Simulation summary

## Mg2Pd3Ti2O12 in P-1
r2SCANh results
formation enthalpy: -1.86 eV per atom

## ReSi18N30H11 in P1
DFT-r2SCAN results
bulk elastic modulus: 101 GPa

## barium manganese nickel arsenide (BaMn3NiAs3) in P4/nmm
DFT-r2SCAN results
bulk elastic modulus: 60 GPa

## bismuth uranium oxide (Bi2UO6) in Pca21
DFT-r2SCAN results
rigidity modulus: 44 GPa
Young's modulus: 98 GPa

## ruthenium tantalum oxide (RuTaO4) in I41md
DFT-r2SCAN results
theoretical band gap: 0.00 eV

## BaLaCoGa6 in F-43m, double counting: fixed, bands: r2scan, kelvin: 600
r2SCAN+DMFT at 600 K with a fixed double counting, paramagnetic results
DMFT-calculated electronic gap of the paramagnet: 0.0 eV
m*/m_band (DMFT): 1.22
coefficient of the T-linear electronic heat capacity per formula unit in DMFT: 16.3 mJ/(mol K²)
maximum single-axis long-lived local moment of the paramagnetic phase from DMFT: 0.32 μB
highest DMFT-calculated instantaneous local moment along the quantization axis: 1.46 μB

## Heusler Fe2TiGa
r2SCAN+rVV10 results
formation enthalpy: -0.20 eV per atom

## nickel fluoride (NiF2) in Pbcn, (110) facet
r2SCAN+rVV10 results
γ_surf: 0.87 J/m²